crystal; case; theory; remark; O K-edge XAS onset shift vs. the same atom in the defect-free structure [eV]; O K-edge absorption centroid shift relative to the same atom without the defect [eV]
low-density non-crystalline InGaZnO₄ (mass density 4.75 g/cm³); "O atom (of a hydroxyl; neighbours Ga at 1.93 Å (which has 4 O), Zn at 2.18 Å (4 O); H at 0.975 Å; 0.98 Å from the defect) at interstitial H (charge +1; as a hydroxyl; nearest metals Ga at 2.4 Å, Zn at 2.5 Å, Zn at 2.7 Å, Zn at 2.7 Å and Zn at 3.2 Å)"; r2SCAN with half a core hole; "such values missed their lab check; a learned potential made the glass"; 1.76; 1.11